DFT results

* Ga₃In₈ in C2/m, monoclinic: DFT (r2SCAN) density ρ 7.077 g/cm³, average nearest-neighbor distance ⟨dNN⟩ 3.139 angstrom, average distance from the Ga site to its 12 nearest neighbors 3.244 angstrom
* SnC in Imm2, orthorhombic: rev-vdW-DF2 density ρ 6.751 g/cm³, average nearest-neighbor distance ⟨dNN⟩ 2.136 angstrom, unit-cell edge length a 3.455 angstrom, b lattice parameter 10.68 angstrom, cell length c 6.973 angstrom, d_avg (Sn site to first-shell neighbours) 2.250 angstrom
* ScSeF in Pmmn: HSE06+D3 density ρ 3.812 g/cm³, average nearest-neighbor distance ⟨dNN⟩ 2.259 angstrom, unit-cell edge length a 3.536 angstrom, b lattice parameter 5.328 angstrom, cell length c 6.608 angstrom, average distance from the Se site to its 4 nearest neighbors 2.693 angstrom
* Ni2BrCl3 in P-1, P-1 order with 43% unlike pairs: r2SCAN+rVV10 density ρ 3.976 g/cm³, average nearest-neighbor distance ⟨dNN⟩ 2.212 angstrom, unit-cell edge length a 6.661 angstrom, b lattice parameter 6.759 angstrom, cell length c 7.117 angstrom
* NiBaS₃ in P6₃/mmc, hexagonal: DFT (r2SCAN) density ρ 4.471 g/cm³, average nearest-neighbor distance ⟨dNN⟩ 2.486 angstrom, unit-cell edge length a 6.608 angstrom, cell length c 5.739 angstrom, average distance from the Ni site to its 6 nearest neighbors 2.281 angstrom
* Cu₃IrSc₄ in I4/mmm, tetragonal, I4/mmm order with 42% unlike pairs: DFT (r2SCAN) density ρ 6.939 g/cm³, average nearest-neighbor distance ⟨dNN⟩ 2.785 angstrom, unit-cell edge length a 4.554 angstrom, cell length c 25.97 angstrom
* C₄H₄P₈ in P2₁/c, monoclinic: rVV10 density ρ 1.898 g/cm³, average nearest-neighbor distance ⟨dNN⟩ 1.548 angstrom, unit-cell edge length a 7.058 angstrom, b lattice parameter 6.363 angstrom, cell length c 12.53 angstrom, cell angle beta (conventional cell) 111.2 deg
* Zn₃Pb₂Mg₂S₇ in Cm, monoclinic: DFT (r2SCAN) density ρ 4.419 g/cm³, average nearest-neighbor distance ⟨dNN⟩ 2.412 angstrom, unit-cell edge length a 29.00 angstrom, b lattice parameter 3.957 angstrom, cell length c 5.895 angstrom, cell angle beta (conventional cell) 101.0 deg
* CrZn₂S₄ in P1, triclinic: rev-vdW-DF2 (remark: not the ground state) density ρ 3.500 g/cm³, average nearest-neighbor distance ⟨dNN⟩ 2.218 angstrom, unit-cell edge length a 6.160 angstrom, b lattice parameter 6.292 angstrom, cell length c 7.800 angstrom
* Ca4P2ClI in R-3m: hybrid DFT (HSE06) density ρ 2.867 g/cm³, average nearest-neighbor distance ⟨dNN⟩ 2.941 angstrom, unit-cell edge length a 4.253 angstrom, cell length c 42.66 angstrom, average distance from the P site to its 6 nearest neighbors 2.836 angstrom
* Au₃PO₄ in P4̄3m, cubic: DFT (r2SCAN) density ρ 9.682 g/cm³, average nearest-neighbor distance ⟨dNN⟩ 1.856 angstrom, unit-cell edge length a 4.900 angstrom, average distance from the Au site to its 4 nearest neighbors 2.378 angstrom
* Co₂WTa in P2₁/m, monoclinic: DFT (r2SCAN) density ρ 14.83 g/cm³, average nearest-neighbor distance ⟨dNN⟩ 2.488 angstrom, unit-cell edge length a 4.891 angstrom, b lattice parameter 4.182 angstrom, cell length c 5.516 angstrom, cell angle beta (conventional cell) 106.7 deg
* Ga₂O₃ in Pnma, orthorhombic: hybrid DFT (HSE06) density ρ 5.087 g/cm³, average nearest-neighbor distance ⟨dNN⟩ 1.864 angstrom, unit-cell edge length a 5.564 angstrom, b lattice parameter 2.922 angstrom, cell length c 15.05 angstrom, d_avg (Ga site to first-shell neighbours) 2.158 angstrom [measured: Ga2O3 (α, corundum, R-3c): density = 6.4666 g/cm³]
* MnAgI₄ in C2, monoclinic: DFT (PBEsol) (remark: not the ground state) density ρ 5.244 g/cm³, average nearest-neighbor distance ⟨dNN⟩ 2.602 angstrom, unit-cell edge length a 8.694 angstrom, b lattice parameter 11.17 angstrom, cell length c 6.110 angstrom, cell angle beta (conventional cell) 134.3 deg
* AlGa3Sn4O14 in P1: DFT (PBEsol) density ρ 5.243 g/cm³, average nearest-neighbor distance ⟨dNN⟩ 1.888 angstrom, unit-cell edge length a 5.399 angstrom, b lattice parameter 5.449 angstrom, cell length c 10.56 angstrom, average distance from the Sn site to its 4 nearest neighbors 1.999 angstrom
* GaAg₂ZnLa₄ in R3m, rhombohedral, R3m order with 25% unlike pairs: DFT (r2SCAN) density ρ 6.907 g/cm³, average nearest-neighbor distance ⟨dNN⟩ 3.242 angstrom, unit-cell edge length a 5.353 angstrom, cell length c 52.69 angstrom